Calculated properties

formula, system, functional, remark, result
the reaction Ru(hfac)(CO)2* → Ru(CO)2* + hfac* on Ru(0001), hfac: hexafluoroacetylacetonate, optB88-vdW//rev-vdW-DF2, this method puts whole depositions too far uphill, reaction energy for separately adsorbed reactants and products 0.16 eV
CNC(CH2)NC(a) → CH2CNC(a) + CN(a) on the rhodium (111) surface, -, rev-vdW-DF2, not checked against measurements, reaction energy for separately adsorbed reactants and products 0.53 eV
SiH3CH2CHCH2(a) → SiH2CH2CHCH2(a) + H(a) on the Si-terminated (111) face of CoSi2, -, RPBE//rev-vdW-DF2, not checked against measurements, reaction energy for separately adsorbed reactants and products -0.75 eV
bridged organosilica glass (SiCOH) with 25% CH2 and 75% O bridges (simulated as Si32C16O48H32), "reaction Si-O + HF → Si-F + H-O of one molecule with one Si-O bond, attack on Si bonded to 4 O, cleaving one 1.62 Å bond to O that bridges 2 Si at 162°, site chosen for low product energy", r2SCAN on r2SCAN+rVV10 geometries, the same calculation in r2SCAN+rVV10 missed its lab check on reaction energies; the glass is a bond-switching model, overall reaction energy from the free gas molecule and guest-free glass to the product (negative if downhill) -0.51 eV
amorphous SiO2 surface bearing 4.1 OH groups per nm², "reaction O-H* + MoO2Cl2 → O-MoO2Cl* + HCl at a full inhibitor layer of acetic acid (bound by AcOH + OH* → C2H3O2* + H2O; 3.4 per nm²), less one molecule per cell,, 1.45 nm² supercell", r2SCAN+rVV10, not checked against measurements; one patch of a glass that a learned potential made; the slab has a lower form, reaction energy from the separated reactants to the adsorbed products -0.35 eV
bare C54 TiSi2(001) surface, "reaction RuCp2 → C10H9Ru* + H* (by C-H scission, with further changes of bonds; RuCp2 = bis(cyclopentadienyl)ruthenium), 1.57 nm² supercell", r2SCAN+rVV10, not checked against measurements; other bonds change too; the slab has a lower form, "energy of the adsorbed products relative to the separated reactants, with surface annealing -3.12 eV"
bare tungsten(110), "reaction WCl5 → WCl4* + Cl* at a full inhibitor layer of bis(dimethylamino)dimethylsilane (bound by SiMe2(NMe2)2 → SiC4H12N* + C2H6N*; 1.3 per nm²), 1.48 nm² supercell", r2SCAN+rVV10, not checked against measurements, reaction energy from the separated reactants to the adsorbed products -3.85 eV
bare molybdenum(110), "reaction CHO2* → CHO* + O* at a full inhibitor layer of HCOOH (bound by HCOOH → CHO2* + ½ H2; 7.2 per nm²), 1.54 nm² supercell", RPBE//r2SCAN+rVV10, r2SCAN+rVV10 missed its lab check on layers' densities and losses; the products may lie far above their lowest places, ΔE_rxn (adsorbed products) 1.70 eV
"silicon (100) surface, 2×1 dimer reconstruction, with one hydrogen atom on each dimer atom", "reaction AsH3 → AsH2* + H* (opening one of the surface's Si-Si bonds), 1.18 nm² supercell", r2SCAN+rVV10, not checked against measurements, reaction energy from the separated reactants to the adsorbed products -0.45 eV
reaction Al(C2H5)3I* + ScI2* → Al(C2H5)2I* + Sc(C2H5)I2* on the Al/Sc-terminated Al3Sc(111) surface, -, optB88-vdW//rev-vdW-DF2, this method puts whole depositions too far uphill; an adsorbate has partly split, reaction energy for separately adsorbed reactants and products -0.81 eV
H-covered GaN(0001), "reaction H* + H* → H2(g) (recombinative desorption) at two neighbouring top atoms (Al-H and Ga-H), H on three top atoms in four, 1.05 nm² cell", rev-vdW-DF2//r2SCAN+rVV10, not checked against measurements, ΔE to the non-interacting products (reaction energy) 1.98 eV; pre-desorption reaction energy (to adsorbed products) 1.75 eV; product desorption energy 0.22 eV
CH3NH2(ads) → CH2NH2(ads) + H(ads) on Al-terminated θ-phase CuAl2(001), -, r2SCAN+rVV10//rev-vdW-DF2, not checked against measurements, reaction energy for separately adsorbed reactants and products 0.40 eV
otherwise H-covered 4H-SiC(0001), "reaction H(g) + NH2* → NH* + H2(g) (abstraction by a radical) at a surface Si atom, a neighbouring Si bears H, 0.98 nm² cell", r2SCAN+rVV10, not checked against measurements, "reaction energy ΔE, separated reactants → separated products 0.30 eV"
the reaction CHCHCHCH* → CHCHCHC* + H* on Si-terminated tetragonal MoSi2(112), -, RPBE//rev-vdW-DF2, not checked against measurements, reaction energy for separately adsorbed reactants and products -0.28 eV
bond scission in adsorbed AlH(N(CH3)3) giving the adsorbates Al(N(CH3)3) and H on IrAl(110) with mixed Al/Ir termination, -, rev-vdW-DF2, this method puts whole depositions too far uphill; a bond is so stretched that an adsorbate may be little more than its pieces, reaction energy for separately adsorbed reactants and products -0.32 eV
CHCC(a) → CHC(a) + C(a) on the iridium (211) surface, -, rev-vdW-DF2, not checked against measurements, reaction energy for separately adsorbed reactants and products -0.69 eV